Computed values

With r2SCAN meta-GGA, we obtain for rhombohedral Sc2CoZn16 (R3m) an average net Bader charge per Sc atom of 1.54 e, an average net Bader charge per Co atom of -0.18 e and an average net Bader charge per Zn atom of -0.18 e.
With r2SCAN shifted to the HSE06 gap, we obtain for Li4PdP2S8 (P-1) a n(0) of 2.19, a high-frequency dielectric constant of 4.78, an index of refraction n for 589 nm light of 2.29, an optical anisotropy Δn in the long-wavelength limit of 0.228, a birefringence at 589 nm of 0.290 and a constringence of 14.
With r2SCAN+U, we obtain for trigonal KCdNpCl6 (P-31c) a first-neighbor distance r(Cd–Cl) of 2.64 Å, a first-neighbor distance r(Np–Cl) of 2.77 Å and a first-neighbor distance r(K–Cl) of 3.16 Å.
With r2SCAN+rVV10, we obtain for monoclinic C14H20FNOS (P21) a C 2p orbital occupancy per atom of 2.9, a centre of gravity of the occupied C 2p states with respect to the top of the valence band of -4.85 eV, a H 1s orbital occupancy per atom of 0.7, a centre of gravity of the occupied H 1s states with respect to the top of the valence band of -5.06 eV, an O 2p orbital occupancy per atom of 4.8 and a centre of gravity of the occupied O 2p states with respect to the top of the valence band of -2.79 eV.